First-principles data

1. YNaRbCl5 [C2/c]: r²SCAN+rVV10 me* at 3° from c 0.82 m_0, electron mass in a direction 3° away from the perpendicular to the b–c plane 7.0 m_0, electron m* (∥ b) 24 m_0
2. GaMgCsF6 [Imma]: r²SCAN electron m* (∥ b) 0.53 m_0, a-axis electron effective mass 0.56 m_0, me* along c 0.56 m_0
3. C7H6O4S [P21/c]: r²SCAN+rVV10 electron m* (∥ b) 3.6 m_0, electron mass 10° off the [101] direction 5.1 m_0, me* at 24° from c 10 m_0
4. SrCl6F2 [P-1]: r²SCAN+rVV10 electron m* (∥ b) 0.17 m_0, electron mass in a direction 11° away from the perpendicular to the b–c plane 30 m_0